HSE06 run on Zr2As [#139], at 16 GPa (remark: without LO-TO splitting) finished: highest optical phonon frequency at Γ = 303 cm-1
PBEsol run on Mg6CdS7 [#160] (remark: without LO-TO splitting) finished: highest optical phonon frequency at Γ = 410 cm-1
PET-OMat-S (machine-learned potential) run on TaNi6Sn [P4/mmm], +2% biaxial strain in the (110) plane (remark: without LO-TO splitting) finished: highest optical phonon frequency at Γ = 242 cm-1
SevenNet-l3i5 (machine-learned potential) run on Zn2KBO3Cl2 [#155], ε_biax = +1.5% in the (0001) plane, all other strains zero (remark: without LO-TO splitting) finished: highest optical phonon frequency at Γ = 1182 cm-1
PBEsol run on ditantalum silicide [#140], under biaxial strain of +3% in the (001) plane (remark: without LO-TO splitting) finished: highest optical phonon frequency at Γ = 461 cm-1
LDA run on TiCsO6Cl [#149] (remark: without LO-TO splitting) finished: highest optical phonon frequency at Γ = 762 cm-1
PBEsol run on IrTaHf2O8 [#35] (remark: without LO-TO splitting) finished: highest optical phonon frequency at Γ = 798 cm-1
PBEsol run on ScTaO4 [Cmc21] (remark: without LO-TO splitting) finished: highest optical phonon frequency at Γ = 960 cm-1
PBEsol run on AlZn2 [#65] (remark: without LO-TO splitting) finished: highest optical phonon frequency at Γ = 262 cm-1
PBEsol run on Zr2CaSrO6 [#44] (remark: without LO-TO splitting) finished: highest optical phonon frequency at Γ = 781 cm-1
PBEsol run on Al4GaN5 [Immm] (remark: without LO-TO splitting) finished: highest optical phonon frequency at Γ = 770 cm-1
HISS run on AlInZr2 [#123], under biaxial strain of -0.5% in the (100) plane (remark: without LO-TO splitting) finished: highest optical phonon frequency at Γ = 313 cm-1